First-principles data

At the RPBE level, N2H4 adsorbed on the bare (111) facet of Ir (coverage 0.98 per nm², intact) shows a shortest adsorbate–surface N–Ir distance of 2.19 Å.